Simulation summary

formula  space group  theory  remark  mh* (harmonic average over directions) [m_0]
Al4CN2Se  I-42m  r2SCAN  doubtful  0.678
GeO3Sn  Cmcm  AM05  doubtful  0.629